DFT results

BaPbF2Cl2 in R-3m by RPBE → average volume per atom 28.5 Å3/atom
SnGe3SeTe3 in Cm, -1% biaxial strain in the (001) plane by SevenNet-0 (machine-learned potential) → elastic strain energy 1.284 meV per atom, average in-plane stress (σxx + σyy)/2 (tensile > 0) -0.723 GPa
Hf5VC4 in P-3m1 by PET-OMat-S (machine-learned potential) → formation energy -0.64 eV atom⁻¹
Hg4PbSiP4 in Amm2, at 1 GPa by GGA-PBEsol (remark: doubtful) → cell length a 9.526 angstrom, c-axis length 14.80 angstrom